First-principles data

RPBE on r2SCAN geometries predicts that V migration by the vacancy mechanism in Os (P63/mmc) (on Os's site, paired with a vacancy of Os) (remark: the same calculation in r2SCAN missed its lab check on differences between solutes) has an activation energy for diffusion including vacancy formation, thermal equilibrium vacancies of 6.01 eV and an activation energy of diffusion at a fixed vacancy concentration of 2.94 eV.

ωB97X-D3(BJ) predicts that the pre-reaction complex of the gas-phase protolysis Al(NH$_{2}$)$_{2}$F + NH$_{3}$ → Al(NH$_{2}$)$_{3}$ + HF (singlet) has a H-F bond distance (bond that forms during the reaction) of 2.68 angstrom and a Mayer bond order (MBO) of the H–F bond created during the reaction of 0.00.

PBEsol gives the band of the symmetric W-F stretch of F bonded to W (one mode per cell) at the reacting site after the step WF5* → WF4* + F* (earlier: WF6 dissociates at its bond to F) on clean Ru(0001) (1.0 nm² cell) (remark: such values missed their lab check in r2SCAN+rVV10; the product may have lower forms) a harm. freq. of 687 cm^-1.

HSE06 band edges on the r2SCAN+rVV10 line-up predicts that a shorted capacitor of wurtzite Ga0.67Sc0.33N (0001) between N-ended VN(111) electrodes (8 cation planes thick, ordered alloy with zigzag chains of the rarer cation, rock-salt VN strained to fit the film, abrupt single-domain model) (remark: this method missed its lab check; an electrode reconstructed) has an electron barrier height for polarization directed away from the interface of 2.95 eV, an electron Schottky barrier height with polarization pointing toward the interface of 2.59 eV, a p-type SBH (polarization away from the interface) of 1.34 eV and a p-type Schottky barrier with polarisation pointing towards the interface of 1.69 eV.